First-principles data

BaPbHf2O6 in Amm2, Sb substituting for Pb, 1 in 4; GGA-PBEsol; total magnetization of the cell: 1 μ_B; maximum local spin moment: 0.165 μ_B
3C-aluminum nitride, Mo-for-Al substitution (Mo<sub>Al</sub>), 1 in 16; GGA-PBEsol (remark: doubtful: the moment doesn't fit the electron count, so bands are partly filled on this k-mesh); total magnetization of the cell: 2.778 μ_B; maximum local spin moment: 1.302 μ_B
ferroelectric cesium dihydrogen arsenate, Cl-for-O substitution (Cl<sub>O</sub>) (site 1 of 2), 1 in 16; MS2; total magnetization of the cell: 1 μ_B; maximum local spin moment: 0.242 μ_B
Ga4Al3As7 in C2, neutral Al vacancy (site 1 of 2), 28-atom cell; GGA-PBEsol (remark: doubtful: the moment doesn't fit the electron count, so bands are partly filled on this k-mesh); total magnetization of the cell: 0.510 μ_B; maximum local spin moment: 0.058 μ_B
FeLa<sub>2</sub>LiO<sub>6</sub> in R-3, Cd-for-Fe substitution (Cd<sub>Fe</sub>), 1 in 4; r²SCAN (remark: not the ground state); total magnetization of the cell: 10 μ_B; maximum local spin moment: 2.463 μ_B
β-iron disilicide, Rh-for-Fe substitution (Rh<sub>Fe</sub>) (site 2 of 2), 1 in 8; BLYP; total magnetization of the cell: 0.999 μ_B; maximum local spin moment: 0.304 μ_B
Zn<sub>2</sub>PBr in I-42d, neutral antisite P on the Br sublattice (P<sub>Br</sub>), 32-atom cell; TASK (remark: doubtful: the moment doesn't fit the electron count, so bands are partly filled on this k-mesh); total magnetization of the cell: 0.667 μ_B; maximum local spin moment: 0.091 μ_B
KTO (KTaO<sub>3</sub>) in C2/m, Zr-for-Ta substitution (Zr<sub>Ta</sub>), 1 in 6; TASK; total magnetization of the cell: 1 μ_B; maximum local spin moment: 0.496 μ_B
half-Heusler PtTiGe in F-43m, Ni-for-Ti substitution (Ni<sub>Ti</sub>), 1 in 8; r²SCAN; total magnetization of the cell: 2 μ_B; maximum local spin moment: 1.173 μ_B
K6CuSi2O8 in P-1, S substituting for O (site 3 of 4), 12.5% S; PBEsol+SOC; total magnetization of the cell: 0.999 μ_B; maximum local spin moment: 0.469 μ_B; magnitude of the largest atomic orbital magnetic moment: 0.018 μ_B
Pt<sub>7</sub>Mn in I4/mmm, neutral Pt monovacancy (V<sub>Pt</sub>) (site 1 of 3), 32-atom cell; HSE03 (remark: doubtful); total magnetization of the cell: 3.907 μ_B
Cs<sub>2</sub>SbSnH in P-1, Si-for-Sb substitution (Si<sub>Sb</sub>), 1 in 6; GGA-PBEsol; total magnetization of the cell: 1 μ_B; maximum local spin moment: 0.263 μ_B
Al<sub>2</sub>Ga<sub>3</sub>In<sub>3</sub>As<sub>8</sub> in Cm, Er-for-Al substitution (Er<sub>Al</sub>) (site 1 of 2), 1 in 6; GGA-PBEsol (remark: doubtful); total magnetization of the cell: 2.752 μ_B; maximum local spin moment: 2.632 μ_B
TiVO4 in P21/m, P substituting for O (site 4 of 4), 1 in 16; r²SCAN; total magnetization of the cell: 3 μ_B; maximum local spin moment: 0.811 μ_B
HgCd<sub>6</sub>SeTe<sub>6</sub> in R3m, Sb-for-Te substitution (Sb<sub>Te</sub>) (site 4 of 6), 1 in 18; GGA-PBEsol (remark: doubtful); total magnetization of the cell: 0.490 μ_B; maximum local spin moment: 0.064 μ_B
ZnK2Te2 in C2/c, Vac_Zn^× defect, simulation box of 30 atoms; r²SCAN+D3(BJ); total magnetization of the cell: 2 μ_B; maximum local spin moment: 0.288 μ_B
Fr<sub>4</sub>OCl<sub>2</sub> in I4/mmm, P-for-O substitution (P<sub>O</sub>), 1 in 5; r²SCAN (remark: doubtful: the moment doesn't fit the electron count, so bands are partly filled on this k-mesh); total magnetization of the cell: 1.245 μ_B; maximum local spin moment: 0.770 μ_B
chalcopyrite cadmium germanium phosphide in I-42d, Zr-for-Cd substitution (Zr<sub>Cd</sub>), 1 in 16; N12; total magnetization of the cell: 1.987 μ_B; maximum local spin moment: 0.682 μ_B
SnCaP<sub>2</sub>O<sub>8</sub> in C2/m, Sb-for-Sn substitution (Sb<sub>Sn</sub>), 1 in 4; GGA-PBEsol; total magnetization of the cell: 1 μ_B; maximum local spin moment: 0.208 μ_B
Sn<sub>2</sub>ZnNa<sub>2</sub>S<sub>6</sub> in Fdd2, Sb-for-Sn substitution (Sb<sub>Sn</sub>), 1 in 8; vdW-DF2 (remark: doubtful); total magnetization of the cell: 0.494 μ_B; maximum local spin moment: 0.113 μ_B
NbAlSrO<sub>5</sub> in C2/c, neutral Al monovacancy (V<sub>Al</sub>), 32-atom cell; r²SCAN (remark: doubtful); total magnetization of the cell: 3 μ_B
NiMnF<sub>6</sub> in R-3, Sn-for-Mn substitution (Sn<sub>Mn</sub>), 1 in 4; MVS; total magnetization of the cell: 16.99 μ_B; maximum local spin moment: 3.043 μ_B
Sn<sub>2</sub>Pb<sub>4</sub>Se<sub>5</sub>Te in P3m1, In-for-Pb substitution (In<sub>Pb</sub>) (site 1 of 4), 1 in 12; HSE (remark: doubtful); total magnetization of the cell: 0.500 μ_B; maximum local spin moment: 0.090 μ_B
cubic calcium metasilicate perovskite, vanadium-for-Si substitution, 1 in 8; r²SCAN; total magnetization of the cell: 1 μ_B; maximum local spin moment: 0.874 μ_B